Calculated properties

compound	case	functional	remark	q_Bader of the adsorbed molecule [e]
a-HfO₂ with an OH site density of 6.7 sites/nm²	HfCl4 adsorbed on a full inhibitor layer of HCOOH (bound by HCOOH + OH* → CHO2* + H2O; 6.7 per nm²), surface cell area 1.19 nm²	r2SCAN+rVV10	one patch of a glass that a learned potential made	-0.05